When SrNi5P3 (#63) is calculated with r2SCAN, the minimum Ni–P interatomic distance is 2.17 Å and the minimum Sr–P interatomic distance is 3.09 Å.
When As2Se3 (#166) is calculated with r2SCAN+rVV10, the minimum As–Se interatomic distance is 2.62 Å.
When CaMn3V4O12 (C2/m) is calculated with r2SCAN+U, the minimum V–O interatomic distance is 1.89 Å, the minimum Mn–O interatomic distance is 1.94 Å and the minimum Ca–O interatomic distance is 2.60 Å.
When Ni2GaS3 (#9) is calculated with r2SCAN, the minimum Ni–S interatomic distance is 2.22 Å and the minimum Ga–S interatomic distance is 2.27 Å.
We ran r2SCAN on Rb2Li2GeO4 (#2) and found that its minimum Ge–O interatomic distance is 1.74 Å, its minimum Li–O interatomic distance is 1.86 Å and its minimum Rb–O interatomic distance is 2.79 Å.
When Ag2InGaTe2Se2 (C2) is calculated with r2SCAN+rVV10, the minimum Ga–Se interatomic distance is 2.43 Å, the minimum Ga–Te interatomic distance is 2.61 Å, the minimum In–Se interatomic distance is 2.62 Å and the minimum Ag–Se interatomic distance is 2.64 Å.
When BaCuN (C2/c) is calculated with r2SCAN, the minimum Cu–N interatomic distance is 1.84 Å and the minimum Ba–N interatomic distance is 2.78 Å.
We ran r2SCAN on YAlO3 (#74) and found that its minimum Al–O interatomic distance is 1.88 Å and its minimum Y–O interatomic distance is 2.23 Å.
We ran r2SCAN+rVV10 on In3Te2Se (#139) and found that its minimum In–Se interatomic distance is 2.88 Å and its minimum In–Te interatomic distance is 3.04 Å.
When Mo2Si4O7(PO4)4 (#2) is calculated with r2SCAN+U, the minimum P–O interatomic distance is 1.50 Å, the minimum Si–O interatomic distance is 1.59 Å and the minimum Mo–O interatomic distance is 1.67 Å.
We ran r2SCAN on LaRhP (#109) and found that its minimum Rh–P interatomic distance is 2.39 Å and its minimum La–Rh interatomic distance is 3.12 Å.
We ran r2SCAN+U on RbFe(SeO3)(SeO4) (#166) and found that its minimum Se–O interatomic distance is 1.61 Å, its minimum Fe–O interatomic distance is 1.96 Å and its minimum Rb–O interatomic distance is 3.11 Å.
We ran r2SCAN on La2SnS5 (#55) and found that its minimum Sn–S interatomic distance is 2.55 Å and its minimum La–S interatomic distance is 2.84 Å.
We ran r2SCAN on 14H-SiC (P3m1) and found that its minimum Si–C interatomic distance is 1.88 Å.
We ran r2SCAN on V6Al2C (#71) and found that its minimum V–C interatomic distance is 1.97 Å and its minimum V–Al interatomic distance is 2.66 Å.
We ran r2SCAN on Sc3P2 (#62) and found that its minimum Sc–P interatomic distance is 2.61 Å.
When Ag3(SO4)F (#215) is calculated with r2SCAN, the minimum S–O interatomic distance is 1.49 Å, the minimum Ag–O interatomic distance is 2.47 Å and the minimum Ag–F interatomic distance is 2.50 Å.
We ran r2SCAN+U on Ca2V3O8 (#173) and found that its minimum V–O interatomic distance is 1.77 Å and its minimum Ca–O interatomic distance is 2.16 Å.
When γ-Sr2GeSe4 is calculated with r2SCAN+rVV10, the minimum Ge–Se interatomic distance is 2.36 Å and the minimum Sr–Se interatomic distance is 2.98 Å.
We ran r2SCAN+rVV10 on MoSe2 (P-6m2) and found that its minimum Mo–Se interatomic distance is 2.53 Å.
When Ba3Mn2RuO9 (R3m) is calculated with r2SCAN+U, the minimum Mn–O interatomic distance is 1.89 Å, the minimum Ru–O interatomic distance is 1.99 Å and the minimum Ba–O interatomic distance is 2.86 Å.
When Y2FeC4 (Ibam) is calculated with r2SCAN, the C–C nearest-neighbor distance is 1.37 Å, the minimum Fe–C interatomic distance is 1.91 Å and the minimum Y–C interatomic distance is 2.40 Å.
When CaZn3O4 (#8) is calculated with r2SCAN, the minimum Zn–O interatomic distance is 1.93 Å and the minimum Ca–O interatomic distance is 2.14 Å.
When cubic Cs2AgInCl6 is calculated with r2SCAN+rVV10, the minimum In–Cl interatomic distance is 2.53 Å, the minimum Ag–Cl interatomic distance is 2.69 Å and the minimum Cs–Cl interatomic distance is 3.69 Å.